Simulation summary

Formula	Space group	System	measured	Theory	Electron affinity [eV]
O2 Sn1	P-3m1	two-dimensional crystal, 3 layers	O2 Sn1 (P42/mnm): electron affinity = 4.9 eV	DFT-r2SCAN	5.81
S2 Te1 Zn3(010)	Imm2	11.9 Å film	-	r²SCAN+SOC	3.49